formula  space group  theory  remark  result
tetragonal HfNi2Si2  I4/mmm  r2SCAN + SOC  not checked against measurements  squared Drude plasma energy (along a) 22.6 eV²; squared Drude plasma energy (along c) 44.2 eV²
ZrNi2Al5  I4/mmm  r2SCAN + SOC  not checked against measurements  squared Drude plasma energy (along a) 22.2 eV²; squared Drude plasma energy (along c) 8.01 eV²
NiAs-type rhodium monotelluride  -  r2SCAN + SOC  not checked against measurements  squared Drude plasma energy (along a) 24.9 eV²; squared Drude plasma energy (along c) 37.2 eV²
cubic Li2AuGa  F-43m  GGA-PBEsol  not checked against measurements  squared Drude plasma energy 59.9 eV²
LiRhIn2  Fm-3m  r2SCAN + SOC  not checked against measurements  squared Drude plasma energy 49.7 eV²
V2AlC MAX phase  P63/mmc  RPBE  not checked against measurements  squared Drude plasma energy (along a) 19.3 eV²; squared Drude plasma energy (along c) 5.13 eV²
rock-salt ZrN  Fm-3m  RPBE  not checked against measurements  squared Drude plasma energy 73.9 eV²
beta-zirconium monosilicide  -  RPBE  not checked against measurements  squared Drude plasma energy (along a) 10.4 eV²; squared Drude plasma energy (along b) 11.7 eV²; squared Drude plasma energy (along c) 14.5 eV²